{"formula": "pristine W(110)", "case": "surface W atom (bonded to H and 10 W, and to C of the adsorbate; level with the adsorbate-free surface's top heavy atom; one of 2 alike) beside reacted ZnEt2 (split into C2H5Zn (on W) and C2H5 (on W)), 0.88 nm⁻² coverage", "xc": "r²SCAN on r²SCAN+rVV10 geometries", "remark": "other products may be lower", "Bader effective charge of tungsten in the ground state [e]": 0.11, "Q_Bader of W (final state, incl. core-hole charge) [e]": -0.47}